Calculated properties

Compound, Symmetry, Theory, Density of states within about 0.2 eV of the Fermi energy [states/eV per atom], DOS spin polarization near EF [%], Maximum local spin moment [μB]
Sc2SmO4Cl, "P4/mmm, #123", HSE, 0.256, 100, 4.956